DFT-r2SCAN run on a-Ga-Zn-O (cation ratio Ga:Zn = 1:1), Ga atom (bonded to 4 O; 3.85 Å from the defect) at interstitial H (charge -1; as a hydroxyl; nearest metals Zn at 2.4 Å, Zn at 2.5 Å, Ga at 2.6 Å, Zn at 2.7 Å and Ga at 2.9 Å) (remark: not checked against measurements; a learned potential made the glass; metals trap two of the electrons; without the cell's charged background, about 0.2 eV higher per unit of positive charge; with the core hole its sign may differ) finished: initial-state gallium 1s core-electron binding energy minus its mean value in the film without defects = 0.37 eV, initial-state gallium 1s core-electron binding energy minus that of the same atom without the defect = -0.05 eV
DFT-r2SCAN run on amorphous phase of In-Ga-Zn-O with 2:3:1 cation stoichiometry, Ga atom (with a share of the trapped electrons; neighbours O at 1.82, 1.87 and 1.99 Å; nearest metal In at 2.71 Å; 1.54 Å from the defect) at an O vacancy (charge 0; the missing O was bonded to 2 In and 1 Ga; nearest metals Ga at 1.5 Å, In at 1.7 Å, In at 2.5 Å, Ga at 2.8 Å and Zn at 3.1 Å) (remark: not checked against measurements; a learned potential made the glass; with the core hole its sign may differ) finished: initial-state gallium 1s core-electron binding energy minus its mean value in the film without defects = 0.28 eV, initial-state gallium 1s core-electron binding energy minus that of the same atom without the defect = 0.41 eV
DFT-r2SCAN run on amorphous Ga-Zn oxide (Ga:Zn = 2:1), Ga atom (bonded to 4 O; 3.36 Å from the defect) at an O vacancy holding two H (charge 0; as two H on metals; the missing O was bonded to 2 Ga and 1 Zn; nearest metals Ga at 2.0 Å, Zn at 2.0 Å, Ga at 2.3 Å, Ga at 3.2 Å and Ga at 3.2 Å) (remark: not checked against measurements; a learned potential made the glass; with the core hole its sign may differ) finished: initial-state gallium 1s core-electron binding energy minus its mean value in the film without defects = 0.45 eV, initial-state gallium 1s core-electron binding energy minus that of the same atom without the defect = 0.26 eV
DFT-r2SCAN run on amorphous phase of In-Ga-Zn-O with 3:2:1 cation stoichiometry, Ga atom (bonded to 4 O; to 5 O without the defect; 2.42 Å from the defect) at an O vacancy (charge +2; the missing O was bonded to 1 In, 2 Ga and 1 Zn; nearest metals In at 2.3 Å, Ga at 2.3 Å, Ga at 2.4 Å, Zn at 2.9 Å and Ga at 3.0 Å) (remark: not checked against measurements; a learned potential made the glass; without the cell's charged background, about 0.2 eV higher per unit of positive charge; with the core hole its sign may differ) finished: initial-state gallium 1s core-electron binding energy minus its mean value in the film without defects = 0.38 eV, initial-state gallium 1s core-electron binding energy minus that of the same atom without the defect = 0.27 eV
DFT-r2SCAN run on a-In-Ga-O (cation ratio In:Ga = 1:5), Ga atom (bonded to 4 O; 2.76 Å from the defect) at an O vacancy holding one H (charge -1; as H on metal; the missing O was bonded to 1 In and 2 Ga; nearest metals In at 1.9 Å, Ga at 2.0 Å, Ga at 2.8 Å, Ga at 3.5 Å and Ga at 3.6 Å) (remark: not checked against measurements; a learned potential made the glass; it may ionize in a larger cell; metals trap two of the electrons, and in HSE06 such forms are almost never as stable as charge +1; without the cell's charged background, about 0.2 eV higher per unit of positive charge; with the core hole its sign may differ) finished: initial-state gallium 1s core-electron binding energy minus its mean value in the film without defects = 0.00 eV, initial-state gallium 1s core-electron binding energy minus that of the same atom without the defect = 0.33 eV